Computed values

At the harmonic transition-state theory on r2SCAN+rVV10//rev-vdW-DF2 level, the reaction N2H4* → 2 NH2* on Ru(0001) precovered with 2.9 CH2CHCH2 per nm² (1.02 nm² cell) (remark: the same calculation in rev-vdW-DF2 missed its lab check on clean surfaces' barriers; any barrier to entering the layer is left out) shows a log10 of the reaction probability per collision from the gas (300 °C, if the layer doesn't block it) of 0.0.
According to harmonic transition-state theory on optB88-vdW//rev-vdW-DF2, surface Mo–N(CH3)2 bond scission, Mo(N(CH3)2)4* → Mo(N(CH3)2)3* + N(CH3)2*, on Mo(110) with 11.4 preadsorbed Si per nm² (A = 1.75 nm²) (remark: the same calculation in rev-vdW-DF2 missed its lab check on clean surfaces' barriers; the surface itself rearranges; DFT didn't follow the whole path; may be too fast, as any rise to the separated fragments isn't counted) has a log10 of the reaction probability per collision from the gas (300 °C) of 0.0.
According to harmonic transition-state theory on RPBE//rev-vdW-DF2, the reaction Ir(CH2CHCHCH2)(Cp)* → Ir(cyclo[CCHCHCHCH])(CH2CHCHCH2)* + H* on Ir(211) precovered with 7.7 NH per nm² (1.82 nm² cell) (remark: any barrier to entering the layer is left out; may be too fast, as any rise to the separated fragments isn't counted) has a log10 of the reaction probability per collision from the gas (300 °C, if the layer doesn't block it) of -23.7.
According to harmonic transition-state theory on optB88-vdW//rev-vdW-DF2, the reaction CO* → C* + O* on Si-terminated NiSi2(111) precovered with 7.8 CO per nm² (A = 1.15 nm²) (remark: the same calculation in rev-vdW-DF2 missed its lab check on clean surfaces' barriers; the layer has a lower arrangement that the search missed; the surface itself rearranges; the layer is metastable) has a log10 of the reaction probability per collision from the gas (300 °C, if the layer doesn't block it) of -10.9.
At the harmonic transition-state theory on RPBE//rev-vdW-DF2 level, RhCl3* dissociation to RhCl2* + Cl* on Si/Rh(111) with 9.9 Si atoms/nm² (A = 1.01 nm²) (remark: may be too fast, as any rise to the separated fragments isn't counted) shows a log10 of the reaction probability per collision from the gas (300 °C) of 0.0.
At the harmonic transition-state theory on r2SCAN+rVV10//rev-vdW-DF2 level, the reaction SiI3OCH(CH2N(CH3)2)(CH3)* → dmap* + SiI3* on Ni/Si-terminated NiSi(010) (axes b < a < c) (dmap: 1-dimethylamino-2-propoxide) (remark: the same calculation in rev-vdW-DF2 missed its lab check on barriers; the path may rise further; it probably has a faster way to split; only an estimate, as no saddle converged) shows a log10 of the reaction probability per collision from the gas (300 °C) of 0.0.
At the harmonic transition-state theory on r2SCAN+rVV10//rev-vdW-DF2 level, SiH2I2* scission to SiHI2* + H* on Si-terminated PtSi (011) (axis convention b < a < c) precovered by 17.7 Pt nm⁻² (A = 1.58 nm²) (remark: the same calculation in rev-vdW-DF2 missed its lab check on clean surfaces' barriers; the saddle is mainly another motion than the bond's breaking) shows a log10 of the reaction probability per collision from the gas (300 °C) of 0.0.
According to harmonic transition-state theory on optB88-vdW//rev-vdW-DF2, Ta(CH3)3Cl2* → Ta(CH3)3Cl* + Cl* on I-precovered, Si-terminated TaSi2(10-12) (6.5 I/nm²) (A = 1.53 nm²) (remark: the same calculation in rev-vdW-DF2 missed its lab check on clean surfaces' barriers; the saddle has no imaginary mode on a rigid slab; the surface itself rearranges; the layer rearranges into a higher form than its reference, and a lower one may exist; the search may have missed a lower arrangement of the layer; the saddle is mainly another motion than the bond's breaking; may be too fast, as any rise to the separated fragments isn't counted) has a log10 of the reaction probability per collision from the gas (300 °C, if the layer doesn't block it) of -17.9.
At the harmonic transition-state theory on rev-vdW-DF2 level, the reaction AlH3(N(CH3)3)* → AlH2(N(CH3)3)* + H* on Al/Sc-terminated Al3Sc(111) precovered with 2.5 Me-amd per nm² (2.03 nm² cell, Me-amd: N,N'-dimethylacetamidinate) (remark: this method missed its lab check on clean surfaces' barriers; the layer rearranges into a higher form than its reference, and a lower one may exist; may be too fast, as any rise to the separated fragments isn't counted) shows a log10 of the reaction probability per collision from the gas (300 °C, if the layer doesn't block it) of 0.0.
At the harmonic transition-state theory on rev-vdW-DF2 level, the reaction SiH3N(CH3)2* → N(CH3)2* + SiH3* on Co/Si-terminated CoSi(100) precovered with 3.4 CO per nm² (1.17 nm² cell) (remark: this method missed its lab check on clean surfaces' barriers; only an estimate, as no saddle converged; may be too fast, as any rise to the separated fragments isn't counted) shows a log10 of the reaction probability per collision from the gas (300 °C, if the layer doesn't block it) of 0.0.